First-principles data

Q: What does DFT (r2SCAN) give for Zr3Ru3As2Te (P-62m)?
A: The calculated density is 9.14 g/cm3, the cohesive energy is 5.69 eV/atom and the total DOS at the Fermi energy is 0.338 per eV per atom.

Q: What does DFT (r2SCAN) give for cubic TiS₂ (Fd3̄m, #227)?
A: The calculated density is 3.15 g/cm3, the energy relative to the most stable decomposition products is 17 meV/atom and the cohesive energy is 5.01 eV/atom.
Experiment gives TiS2 (P-3m1) a density of 3.22 g/cm³ (293 K) and a cohesive energy of 4.94 eV per atom (heats of formation).